At the HSE06-D3(BJ)//r2SCAN+rVV10 level, the reaction [C7H17NO2Si]H* + MoCl5 → [C7H17NO2Si]MoCl4* + HCl at a full inhibitor layer of (3-aminopropyl)triethoxysilane (bound by APTES + H* → SiC7H18NO2* + C2H6O; 1.4 per nm²) on amorphous SiO2 with 4.1 OH per nm² (1.45 nm² cell) (remark: not checked against measurements; an unconfirmed saddle; one patch of a glass that a learned potential made; the slab has a lower form) shows a ΔETS (vs. separated reactants) of -0.23 eV and a surface reaction barrier starting from the adsorbed state of 0.58 eV.